Computed values

| Crystal | Case | Method | Remark | log10 k_fwd (s⁻¹) at 200 °C | log10 k_fwd (s⁻¹) at 300 °C | log10 k_fwd (s⁻¹) at 400 °C | log10 k_b (s⁻¹ per site, unit coverages) at 300 °C |
|---|---|---|---|---|---|---|---|
| CH2CH(CH)O* dissociation to CH2CH(C)O* + H* at the (111) surface of molybdenum | - | harmonic transition-state theory on rev-vdW-DF2 | this method missed its lab check on barriers | 11.5 | 11.7 | 11.9 | 4.4 |
| reaction RhO(cod)* → Rh(cod)* + O* on Rh(211) | cod: 1,5-cyclooctadiene | harmonic transition-state theory on optB88-vdW//rev-vdW-DF2 | the same calculation in rev-vdW-DF2 missed its lab check on barriers | 10.4 | 10.9 | 11.2 | 6.9 |